Calculated properties

1. ruthenium substituted on a Si site at the CSL interface between C54-type TiSi<sub>2</sub>(001) and Ti-terminated TiN(111), substituting for Si 1.0 Å from the interface plane, one solute atom per 1.38 nm², matched at 7:19 surface cells, rotated by 4.2°, TiN strained by -3.1% and -3.6%, with a the shortest axis and c the longest: r²SCAN (remark: not checked against measurements; an idealized interface, with no sites tried inside the TiN; may depend strongly on the coverage; the host has moments that may be an artifact; the interface was relaxed in a higher electronic state) E<sub>seg</sub> vs. substitutional solute in bulk TiSi<sub>2</sub> (E<sub>seg</sub> < 0: segregation favored) -1.26 eV
2. Ru substituting for Ti at the coincidence interface of C54 TiSi2(001) with Ru(0001), one solute atom per 0.79 nm², matched at 1:3 surface cells, rotated by 29.9°, Ru strained by 2% and 1.4%, with a the shortest axis and c the longest: GGA-PBEsol (remark: not checked against measurements; an idealized interface, with no sites tried inside the Ru) minimum segregation energy over all sites, relative to a substitutional site in bulk TiSi<sub>2</sub> (negative if bound) -0.32 eV
3. Mo substituting for Si at the coherent interface of C54 TiSi2(001) with O-terminated α-quartz SiO2(0001), substituting on the most open Si site, one solute atom per 0.59 nm², matched at 1:1 surface cells, rotated by 0.1°, SiO2 strained by -2.9% and -3.4%, with a the shortest axis and c the longest: r²SCAN (remark: not checked against measurements; an idealized interface, with no sites tried inside the SiO2; may not be fully relaxed) E<sub>seg</sub> vs. substitutional solute in bulk TiSi<sub>2</sub> (E<sub>seg</sub> < 0: segregation favored) -0.67 eV
4. Mn_Ti substitutional defect at the (101) twin boundary in C54-type TiSi<sub>2</sub>, substituting on the most compressed Ti site, one solute atom per 0.80 nm², with a the shortest axis and c the longest: r²SCAN (remark: not checked against measurements) E<sub>seg</sub> vs. substitutional solute in bulk TiSi<sub>2</sub> (E<sub>seg</sub> < 0: segregation favored) -0.06 eV